MgCd4Se2Te3 (Cm), neutral Se vacancy (site 2 of 2), 30-atom cell | DFT-r2SCAN | average outward movement of the atoms coordinating the defect site: -0.238 Å | maximum host-atom displacement: 0.784 Å
Hf2ZrCo3 (P4/mmm), (110) surface, 6.6 Å film | HSE12s (remark: doubtful: it includes the strain energy of another functional's geometry) | surface energy γ: 2.29 J/m^2